Relaxed structures from a DFT study of Mg on Hf's site next to Sn on Hf's site in HfO2 (P21/c)

They can include metastable forms and reference structures, such as a clean host or a free molecule. Learned potentials proposed many of the starting structures, and made any amorphous part.

A periodic cell (Hf46MgO96Sn, charge -2), relaxed in r2SCAN:
144
Lattice="-4.2421 10.3633 -5.2226 4.2421 10.3633 5.2226 11.0983 -5.1817 -5.2226" pbc="T T T"
Hf 7.733 7.516 -8.877
O 6.079 6.51 -8.031
O 6.643 3.919 -7.749
O 6.66 9.126 -7.723
O 8.484 1.722 -7.027
O 3.346 6.919 -7.021
O 8.456 6.922 -7.032
Hf 5.122 2.847 -6.75
Hf 5.127 7.935 -6.747
Hf -0.027 7.994 -6.749
Hf 7.311 0.224 -6.311
Hf 2.166 5.407 -6.33
Hf 2.215 10.571 -6.307
Hf 7.308 10.579 -6.313
Mg 7.37 5.336 -6.244
O 3.876 4.321 -6.07
O 9.033 -0.868 -6.036
O 9.082 4.291 -6.011
O -1.185 9.511 -6.049
O 3.926 9.481 -6.029
O 9.043 9.524 -6.038
O 10.863 -3.858 -5.364
O 5.74 1.328 -5.345
O 10.85 1.34 -5.33
O 0.605 6.522 -5.341
O 5.675 6.536 -5.298
O 10.867 6.518 -5.33
O 0.638 11.702 -5.333
O 5.737 11.691 -5.335
O 10.844 11.715 -5.329
O 6.166 3.833 -5.068
O 1.113 9.024 -5.108
O 6.255 9.026 -5.118
O 8.046 0.87 -4.414
O 2.887 6.039 -4.418
O 8.066 6.053 -4.354
O -2.165 11.231 -4.433
O 2.936 11.211 -4.396
O 8.048 11.227 -4.408
Sn 4.655 5.025 -4.228
Hf 9.727 4.962 -4.166
Hf 9.767 -0.221 -4.129
Hf -0.458 10.145 -4.135
Hf 4.667 10.124 -4.143
Hf 9.773 10.144 -4.128
Hf 9.788 15.342 -4.107
Hf 6.855 2.39 -3.701
Hf 11.988 2.385 -3.698
Hf 6.885 7.509 -3.732
Hf 1.751 7.552 -3.691
Hf 11.982 7.552 -3.698
Hf 1.753 12.731 -3.69
Hf 6.882 12.734 -3.696
Hf 11.967 12.771 -3.684
O 8.569 -1.703 -3.423
O 8.599 3.433 -3.412
O 3.526 3.488 -3.422
O -1.618 8.628 -3.437
O 3.484 8.621 -3.423
O 8.6 8.639 -3.424
O -1.635 13.822 -3.428
O 3.483 13.806 -3.431
O 8.574 13.834 -3.429
O 5.305 1.246 -2.725
O 10.418 1.261 -2.723
O 0.197 6.421 -2.727
O 5.297 6.38 -2.723
O 10.424 6.445 -2.717
O 0.188 11.61 -2.723
O 5.3 11.614 -2.728
O 10.41 11.613 -2.722
O 5.284 16.802 -2.731
O 5.786 -1.257 -2.497
O 0.689 3.922 -2.496
O 10.91 3.924 -2.496
O 0.686 9.108 -2.498
O 5.787 9.1 -2.501
O 10.912 9.105 -2.491
O 0.676 14.283 -2.49
O 5.779 14.289 -2.504
O 5.85 3.878 -2.428
O 2.521 1.742 -1.821
O 7.623 1.712 -1.787
O 12.727 1.74 -1.791
O 2.496 6.912 -1.789
O 7.581 6.931 -1.773
O 12.738 6.905 -1.799
O 2.499 12.089 -1.794
O 7.617 12.094 -1.804
O 2.488 17.277 -1.794
Hf -0.881 2.809 -1.519
Hf 4.247 2.829 -1.521
Hf 9.339 2.803 -1.528
Hf -0.905 8.014 -1.506
Hf 4.227 7.984 -1.527
Hf 9.328 7.983 -1.53
Hf -0.961 13.133 -1.529
Hf 4.217 13.167 -1.525
Hf 1.334 0.234 -1.103
Hf 1.321 5.396 -1.079
Hf 6.438 5.384 -1.088
Hf 11.552 5.398 -1.091
Hf 1.319 10.573 -1.078
Hf 6.447 10.585 -1.102
Hf 1.306 15.755 -1.079
O 3.052 4.323 -0.803
O 8.172 4.323 -0.812
O 13.277 4.324 -0.813
O 3.064 9.505 -0.818
O 8.166 9.508 -0.818
O 3.043 14.684 -0.821
O 4.868 6.521 -0.109
O 9.966 6.512 -0.116
O 4.88 11.704 -0.121
O 0.239 3.844 0.116
O 10.472 3.841 0.112
O 5.355 3.851 0.137
O 0.303 9.028 0.119
O 5.368 9.029 0.111
O 10.466 9.022 0.111
O 0.242 14.216 0.13
O 5.345 14.214 0.108
O 0.259 19.405 0.096
O 2.063 6.049 0.82
O 7.17 6.031 0.829
O 12.27 6.04 0.809
O 2.082 11.236 0.812
O 7.184 11.232 0.806
O 2.052 16.407 0.816
Hf 3.781 4.957 1.105
Hf 8.9 4.96 1.083
Hf 8.908 10.15 1.083
Hf 3.801 10.153 1.083
Hf 3.772 15.334 1.091
Hf 6.001 7.55 1.522
Hf 11.122 7.557 1.524
Hf 6.038 12.765 1.515
O 2.627 8.64 1.797
O 7.724 8.634 1.788
O 2.614 13.818 1.801
O 4.426 6.439 2.504
O 4.453 11.631 2.48
O 4.932 9.115 2.717
Hf 3.351 8.004 3.705

A periodic cell (Hf46MgO96Sn, charge -4), relaxed in r2SCAN:
144
Lattice="-4.2421 10.3633 -5.2226 4.2421 10.3633 5.2226 11.0983 -5.1817 -5.2226" pbc="T T T"
Hf 7.683 7.503 -8.926
O 5.891 6.564 -8.167
O 6.633 3.95 -7.763
O 6.623 9.174 -7.748
O 8.471 1.729 -7.018
O 3.337 6.936 -6.999
O 8.045 6.933 -7.049
Hf 5.127 2.853 -6.759
Hf 5.164 7.922 -6.759
Hf -0.04 7.969 -6.749
Hf 7.295 0.223 -6.316
Hf 2.198 5.41 -6.299
Hf 2.221 10.567 -6.302
Hf 7.288 10.607 -6.303
Mg 7.361 5.271 -6.192
O -1.181 9.494 -6.06
O 9.004 -0.878 -6.036
O 3.91 4.333 -6.048
O 9.126 4.326 -6.014
O 3.935 9.475 -6.035
O 9.021 9.694 -6.021
O 10.869 -3.866 -5.393
O 0.635 11.691 -5.367
O 5.719 1.318 -5.349
O 10.835 1.309 -5.333
O 0.622 6.523 -5.33
O 5.677 6.518 -5.302
O 5.71 11.712 -5.331
O 10.846 11.745 -5.319
O 6.205 3.801 -5.112
O 11.027 6.328 -5.108
O 1.127 9.013 -5.103
O 6.257 9.031 -5.121
O 8.031 0.869 -4.42
O 2.92 6.017 -4.389
O -2.163 11.208 -4.41
O 2.958 11.215 -4.42
O 8.011 11.253 -4.36
O 8.071 6.032 -4.322
Hf 4.7 4.983 -4.172
Hf 4.665 10.129 -4.151
Hf 9.754 -0.215 -4.131
Hf 9.769 4.97 -4.142
Hf -0.435 10.12 -4.135
Hf 9.773 10.156 -4.136
Hf 9.755 15.341 -4.128
Hf 6.865 2.378 -3.719
Hf 11.996 2.371 -3.701
Hf 1.759 7.543 -3.679
Hf 6.893 7.515 -3.743
Hf 11.992 7.555 -3.692
Hf 1.748 12.739 -3.684
Hf 6.859 12.749 -3.686
Hf 11.978 12.775 -3.692
O -1.702 13.83 -3.533
O 3.537 13.775 -3.455
O 8.523 -1.667 -3.416
O 3.509 3.439 -3.449
O 8.596 3.41 -3.425
O -1.613 8.628 -3.421
O 3.489 8.621 -3.423
O 8.603 8.635 -3.436
O 8.557 13.843 -3.42
O 0.364 11.453 -2.798
O 5.309 1.253 -2.74
O 10.397 1.292 -2.735
O 0.21 6.398 -2.716
O 5.3 6.432 -2.711
O 10.395 6.468 -2.651
O 5.303 11.615 -2.723
O 10.41 11.631 -2.724
O 5.279 16.796 -2.712
O 0.85 14.395 -2.643
O 5.761 -1.255 -2.484
O 0.713 3.909 -2.49
O 5.813 3.935 -2.52
O 10.898 3.948 -2.502
O 0.702 9.027 -2.474
O 5.795 9.114 -2.508
O 5.796 14.308 -2.488
O 10.885 9.106 -2.443
O 2.519 1.734 -1.797
O 7.603 1.728 -1.79
O 12.684 1.803 -1.77
O 2.515 6.904 -1.785
O 7.572 6.949 -1.767
O 12.741 6.9 -1.8
O 2.53 12.104 -1.791
O 7.605 12.122 -1.775
O 2.477 17.258 -1.8
Hf -0.881 2.817 -1.527
Hf 4.242 2.811 -1.541
Hf 9.328 2.812 -1.537
Hf -0.892 8.007 -1.492
Hf 4.246 7.984 -1.526
Hf 9.324 7.986 -1.515
Sn -1.201 13.034 -1.5
Hf 4.224 13.175 -1.522
Hf 1.341 0.22 -1.095
Hf 1.329 5.392 -1.077
Hf 6.43 5.4 -1.093
Hf 11.527 5.414 -1.086
Hf 1.349 10.576 -1.072
Hf 6.451 10.59 -1.104
Hf 1.269 15.707 -1.085
O 3.068 4.333 -0.843
O 8.165 4.341 -0.834
O 13.263 4.342 -0.823
O 3.086 9.499 -0.819
O 8.168 9.526 -0.82
O 3.058 14.696 -0.823
O 4.866 6.511 -0.101
O 9.933 6.525 -0.092
O 4.908 11.707 -0.126
O 5.366 3.824 0.052
O 0.199 3.851 0.09
O 10.459 3.85 0.106
O 0.328 8.956 0.11
O 5.389 9.013 0.105
O 10.453 9.024 0.134
O 5.357 14.215 0.118
O 0.256 19.413 0.09
O 0.363 14.342 0.291
O 7.162 6.019 0.823
O 12.214 6.03 0.803
O 2.066 6.053 0.816
O 7.17 11.205 0.831
O 2.225 11.317 0.795
O 2.098 16.461 0.808
Hf 3.793 4.919 1.105
Hf 8.897 4.964 1.089
Hf 8.896 10.142 1.092
Hf 3.82 10.151 1.082
Hf 3.769 15.342 1.085
Hf 5.984 7.528 1.537
Hf 11.112 7.564 1.543
Hf 6.021 12.751 1.52
O 7.722 8.606 1.78
O 2.624 8.657 1.797
O 2.643 13.831 1.819
O 4.372 6.463 2.513
O 4.469 11.619 2.49
O 4.943 9.108 2.721
Hf 3.345 8.007 3.706
